| Formula | Symmetry | Case | Method | Remark | Result | experiment |
|---|---|---|---|---|---|---|
| In5AlAs3Sb3 | Amm2 | - | PBEsol | - | density of states N(E) averaged over approximately E$_F$ ± 0.4 eV 0.357 states/eV per atom | - |
| intermetallic WMoIrAg | Pmm2 | - | HISS | - | density of states N(E) averaged over approximately E$_F$ ± 0.4 eV 0.548 states/eV per atom | - |
| ordered Cs$_{1.5}$Na$_{0.5}$MoO$_4$ | P-3m1 | neutral cesium monovacancy (VCs) (6-fold site), pure-element reservoirs, 28-atom supercell | r2SCAN | - | E$_{form}$ 6.19 eV | - |
| Zn2CuAg | Imma | - | SevenNet-0 (machine-learned potential) | - | bulk elastic modulus 93 GPa | - |
| titanium monosilicide (TiSi) | Cmmm | (100) surface, 9.0 Å thick film | rVV10 | - | surface energy γ 1.74 J/m^2 | - |
| ordered W$_{0.75}$Mo$_{0.25}$Se$_{1.75}$Te$_{0.25}$ | Pm | neutral tungsten monovacancy (VW) (site 3 of 3), 24-atom simulation cell | HSE06+D3(BJ) | - | calculated largest E$_g$ near the Fermi energy 0.234 eV; calculated occupied-unoccupied gap 0.234 eV | - |
| SrAsH | R3m | neutral oxygen interstitial defect ($\mathrm{O_{i}}$), 48-atom simulation cell | HSE06 | - | calculated largest E$_g$ near the Fermi energy 1.409 eV; calculated occupied-unoccupied gap 1.409 eV | - |
| intermetallic Ta$_2$PtAl$_3$ | R-3m | - | PBEsol | - | density of states N(E) averaged over approximately E$_F$ ± 0.4 eV 0.476 states/eV per atom | - |
| Nb5Se4 | I4/m | Ti substituting for Nb (7-fold site), 1 in 15 | r2SCAN | - | density of states N(E) averaged over approximately E$_F$ ± 0.4 eV 0.521 states/eV per atom | - |
| CsPbTlCl6 | P312 | - | PBEsol | without LO-TO splitting | highest optical phonon frequency at Γ 239 cm⁻¹ | - |
| SrNi$_2$Si (strontium nickel silicide) | Pmmn | - | PET-OMat-S (machine-learned potential) | - | lowest zone-center optical phonon frequency (negative if imaginary) 58.79 cm⁻¹ | - |
| NbCu2Zn3 | P4/mmm | (110) surface, 8.0 Å film | r2SCAN | - | surface energy γ 1.66 J/m^2 | - |
| intermetallic Ir$_2$Rh(10-11) slab | P-3m1 | 11.0 Å thick film | r2SCAN+SOC | - | surface energy γ 2.98 J/m^2 | - |
| platinum (Pt) | Fm-3m | (311) surface, 7.1 Å thick film | HSE12s | doubtful: it includes the strain energy of another functional's geometry | surface energy γ 1.93 J/m^2 | Pt (Fm-3m): mean surface energy 2.28 J/m² (polycrystal) |
| Sn8Ge4PbSi3 | Pm | - | PET-OMat-S (machine-learned potential) | - | bulk elastic modulus 43 GPa | - |
| In$_5$AlN$_5$As | P1 | - | PBEsol | - | density of states N(E) averaged over approximately E$_F$ ± 0.4 eV 0.074 states/eV per atom | - |